{"formula": "CuRh₂Zr₃", "sg": "P4/mmm", "xc": "PBEsol+DMFT", "largest lasting moment of a d shell in the paramagnet [μB]": 0.086, "largest instantaneous moment of a d shell [μB]": 1.233, "mass enhancement of the quasiparticles": 1.034}
{"formula": "Ge₃H₁₂AlN", "sg": "R3m", "xc": "evGW@r2SCAN", "calculated smallest direct gap [eV]": 7.865}
{"formula": "C₄H₁₀N₂O₄", "sg": "Pccn", "case": "ε_biax = -1% in the (010) plane", "xc": "r2SCAN+D3(BJ)-ATM", "mean electron mass [m_e]": 3.06}
{"formula": "InGa5BN7", "sg": "R3m", "xc": "r2SCAN meta-GGA", "volume [Å³/atom]": 11.2}